r²SCAN+U run on monoclinic barium neptunium fluoride (Ba2NpF8) in C2/m, no. 12 finished: μ_0M_s = 0.20 T
r²SCAN shifted to the HSE06 gap run on Na4Pm3SmS8 in R-3m finished: refractive index perpendicular to the c axis at 589 nm = 2.41, RI at 589 nm (along c) = 2.26
r²SCAN+U run on orthorhombic magnesium iron vanadium oxide (Mg6FeVO8) in Cmmm, no. 65 finished: d ln M/d ln V = 0.10, bulk modulus −V(∂P/∂V) = 171 GPa
r²SCAN+U run on Tl2MnF6 in Fm-3m finished: average Tl Bader charge = 0.92 e, average Mn Bader charge = 2.24 e, average F Bader charge = -0.68 e
r²SCAN+rVV10 run on orthorhombic Fr5IBr4 in Immm, no. 71 finished: average Fr Bader charge = 0.84 e, average I Bader charge = -0.81 e, average Br Bader charge = -0.85 e
r2SCAN meta-GGA run on tetragonal Pd3PtCu12 intermetallic in P4/mmm, no. 123 finished: imaginary part of the dielectric constant due to interband transitions at 0.5 eV = 11, imaginary part of the dielectric constant due to interband transitions at 0.75 eV = 9.7, imaginary part of the dielectric constant due to interband transitions at 1 eV = 18, imaginary part of the dielectric constant due to interband transitions at 1.25 eV = 26, imaginary part of the dielectric constant due to interband transitions at 1.5 eV = 24, imaginary part of the dielectric constant due to interband transitions at 2 eV = 16
r²SCAN+rVV10 run on monoclinic manganese iron selenide (MnFeSe4) in P2/m, no. 10 finished: Mn atomic magnetic moment μ(Mn) = 3.30 Bohr magnetons
r2SCAN meta-GGA run on trigonal LiLa3B2O8 in P-3m1, no. 164 finished: energy offset between the first and second valence bands = 0.00 eV
r2SCAN meta-GGA run on monoclinic strontium iridium arsenide (Sr3Ir2As4) in C2/m, no. 12 finished: N(EF) = 0.38 per eV per atom
r2SCAN meta-GGA run on Na3PuO4(O2) in P21/c finished: energy above the ground-state hull = 62 meV per atom, cohesive energy Ec = 4.31 eV/atom, density = 5.03 g/cm3, SOC-corrected formation energy = -2.014 eV/atom
r2SCAN meta-GGA run on BaSrCu2Sn4 in Amm2 finished: N(EF) = 0.38 per eV per atom
r2SCAN meta-GGA run on Ti4Co3Cu in Pmmm finished: imaginary part of the dielectric constant due to interband transitions at 3 eV = 24, imaginary part of the dielectric constant due to interband transitions at 5 eV = 8.9
r²SCAN+rVV10 run on Ca5Se4S in Immm finished: conduction-band density-of-states effective mass = 1.0 m₀, effective DOS Nc (T = 300 K) = 2.5e+19 cm⁻³, energy separation to the next conduction band = 0.04 eV, effective mass (holes) = 0.75 m₀, hole density-of-states effective mass = 0.90 m₀, effective density of states in the valence band at 300 K = 2.1e+19 cm⁻³
r²SCAN+rVV10 run on monoclinic thallium manganese neptunium telluride (Tl2MnNpTe4) in P2/m, no. 10 finished: number of 5f electrons per neptunium atom in filled states = 4.0, occupied Np 5f band center relative to the Fermi level = -1.43 eV, number of 5s electrons per tellurium atom in filled states = 1.7, occupied Te 5s band center relative to the Fermi level = -10.93 eV, number of 5p electrons per tellurium atom in filled states = 4.5, occupied Te 5p band center relative to the Fermi level = -2.44 eV
r2SCAN meta-GGA run on tetragonal thallium lanthanum chromium oxide (TlLaCr2O8) in P4/nnc, no. 126 finished: closest Cr–O contact distance = 1.64 Å, closest La–O contact distance = 2.50 Å, closest Tl–O contact distance = 3.07 Å
r2SCAN meta-GGA run on LaNiSb2 in P4/nmm finished: average interband contribution to Im(ε) in the 800–2500 nm range = 31
r2SCAN meta-GGA run on ScAl3C3 in P63/mmc finished: elastic stiffness C11 = 394 GPa, elastic stiffness C12 = 105 GPa, elastic stiffness C13 = 69.0 GPa, elastic stiffness C33 = 331 GPa, elastic stiffness C44 = 159 GPa
r2SCAN meta-GGA run on cubic Ti2FeRu intermetallic in Fm-3m, no. 225 finished: N(EF) = 0.21 per eV per atom
r²SCAN shifted to the HSE06 gap run on Ba2LuSbO6 in Fm-3m finished: absorption threshold for vertical transitions at α = 10 μm⁻¹ = 6.50 eV, direct absorption coefficient at 589 nm = 0.00 per μm, ideal solar cell efficiency η (thickness L = 0.5 μm, direct absorption) = 0.0 %
r²SCAN+rVV10 run on Ba2PtBi5 in I4mm finished: L* = 79, a* (CIELAB colour) = -2, CIELAB b* = 5, CIELAB chroma C* = 6
r²SCAN+rVV10 run on orthorhombic barium cadmium sulfide (Ba2CdS3) in Pnma, no. 62 finished: modulus of rigidity (G) = 26.1 GPa, tensile modulus = 66.1 GPa, transverse contraction ratio = 0.27, density = 4.80 g/cm3, bulk modulus −V(∂P/∂V) = 47.3 GPa, AU = 0.13
r2SCAN meta-GGA run on La2Ni3ZnAs4 in P-4m2 finished: lanthanum electric field gradient (Vzz) = -1.91 ×10²¹ V/m², electric field gradient asymmetry η at the lanthanum nucleus = 0.12, absolute value of the nuclear quadrupole coupling constant of lanthanum = 9.52 MHz, highest ν_NQR(La) = 2.04 MHz, zinc electric field gradient (Vzz) = -0.78 ×10²¹ V/m², electric field gradient asymmetry η at the zinc nucleus = 0.00
r2SCAN meta-GGA run on orthorhombic Y4Ga3Sn intermetallic in Pmm2, no. 25 finished: net μ_spin (SOC) = 1.22 μB per formula unit
r²SCAN+U run on monoclinic KCe(SO4)2·H2O in P21/c, no. 14 finished: separation of the two highest valence bands in the VBM spin channel = 0.00 eV, depth of the opposite-spin valence-band top below the VBM = 2.31 eV